Calculated properties

O vacancy near the interface of orthorhombic HfO₂(100) on amorphous SiO₂, 0.3 Å into the orthorhombic HfO₂ layer from interface 1, coordinated by 2 Hf plus 1 Si / HSE (remark: one site in one model; this method missed its lab check; includes rebonding) / vertical level above valence band of orthorhombic HfO2 (charge 0 to -1) 6.11 eV / relaxation energy after the vertical transition (charge 0 to -1) 1.07 eV / vertical level above valence band of orthorhombic HfO2 (charge -1 to 0) 3.14 eV / relaxation energy after the vertical transition (charge -1 to 0) 1.90 eV / mass-weighted displacement ΔQ between the charge states (0/-1) 6.4 amu^½ Å